DFT results

formula & case & method & remark & log10 of the prefactor of the reaction from the adsorbed state in s⁻¹ (250 °C) & log10 of the rate constant of the reaction from the adsorbed state in s⁻¹ (250 °C) \\
\hline
amorphous SiO2 with 4.1 OH per nm² & reaction O-H* + Hf(OtBu)4 → O-Hf(OtBu)3* + tBuOH (Hf(OtBu)4 = tetrakis(tert-butoxo)hafnium) at a full inhibitor layer of butylphosphonic acid (bound by BuPO3H2 + OH* → PC4H10O3* + H2O; 3.4 per nm²), less one molecule per cell,, 1.45 nm² cell, gas at 10 Pa & transition-state theory on r2SCAN+rVV10 & not checked against measurements; from a constrained structure, not a true saddle; one patch of a glass that a learned potential made; the slab has a lower form; with estimated vibrations & 13.1 & -5.1 \\
amorphous HfO2 with 6.7 OH per nm² & reaction O-H* + HfCp2Cl2 → O-Hf(C5H5)2Cl* + HCl (HfCp2Cl2 = dichlorobis(cyclopentadienyl)hafnium) at a full inhibitor layer of acetic acid (bound by AcOH + OH* → C2H3O2* + H2O; 6.7 per nm²), less one molecule per cell,, 1.19 nm² cell, gas at 10 Pa & transition-state theory on r2SCAN+rVV10 & not checked against measurements; a lower path may exist; a surface atom is drawn up, over an unknown barrier; an unconfirmed saddle; one patch of a glass that a learned potential made; with estimated vibrations & 13.4 & -5.0 \\